Computed values

atomic Si adlayer on W(110), periodic surface cell of 1.14 square nanometres | RPBE//rev-vdW-DF2 | average formation energy per adsorbate at a coverage of 0.9 nm⁻², relative to gas-phase SiH4 and H2 -1.04 eV | average formation energy per adsorbate at a coverage of 2.6 nm⁻², relative to gas-phase SiH4 and H2 -1.08 eV | average formation energy per adsorbate at a coverage of 5.3 nm⁻², relative to gas-phase SiH4 and H2 -1.03 eV | average formation energy per adsorbate at a coverage of 10.5 nm⁻², relative to gas-phase SiH4 and H2 -0.86 eV | average formation energy per adsorbate at a coverage of 14.1 nm⁻², relative to gas-phase SiH4 and H2 -0.74 eV | average formation energy per adsorbate at a coverage of 16.7 nm⁻², relative to gas-phase SiH4 and H2 -0.61 eV
cation–anion co-doped tetragonal Hf0.5Zr0.5O2 (P42/nmc) with Gd on 6.25% of cation sites and F on 3.12% of anion sites, stress-free, Hf15Zr15Gd2O62F2 SQS supercell, one configuration | r2SCAN+rVV10 | Q_Bader(Gd), mean 2.23 e | Q_Bader(Hf), mean 2.73 e | Q_Bader(Zr), mean 2.70 e | Q_Bader(O), mean -1.36 e | Q_Bader(F), mean -0.81 e
amorphous HfO2 surface bearing 6.7 OH groups per nm², reaction O-H* + Ru(tmm)(CO)3 → O-Ru(CO)3(tmm·H)* (Ru(tmm)(CO)3 = tricarbonyl(trimethylenemethane)ruthenium) at a full inhibitor layer of butanethiol (bound by BuSH + OH* → C4H9S* + H2O; 3.3 per nm²), 1.19 nm² surface unit cell, gas-phase pressure of 10 Pa | transition-state theory on rev-vdW-DF2//r2SCAN+rVV10 (remark: not checked against measurements; from a constrained structure, not a true saddle; one patch of a glass that a learned potential made; the product can fall back, so it assumes a further step that takes 1 s; the true top may be higher; with estimated vibrations) | log10 of the net rate per site in s⁻¹ at 150 °C, ignoring competing reactions -27.7 | log10 of the net rate per site in s⁻¹ at 250 °C, ignoring competing reactions -25.2 | log10 of the net rate per site in s⁻¹ at 350 °C, ignoring competing reactions -23.4
surface of dried amorphous SiO2, with exposed Si atoms under strain and 1.4 free OH per square nanometre, surface O atom (bonded to Si, and to C of the adsorbate; 0.2 Å below the adsorbate-free surface's top heavy atom) beside reacted MeCHO (inserted into a surface Si-O bond), coverage = 0.69/nm2 | PBEsol ΔSCF on r2SCAN+rVV10 geometries (remark: its lab check passed, but had no case like this; one small patch, and a learned potential made the glass; the surface is metastable, as it has a lower form; other products may be lower) | O 1s binding energy (referenced to the vacuum level of the adsorbate-free surface, calibrated to one measured line) 538.20 eV | binding energy offset of the oxygen 1s photoemission peak from the substrate's own peak 0.02 eV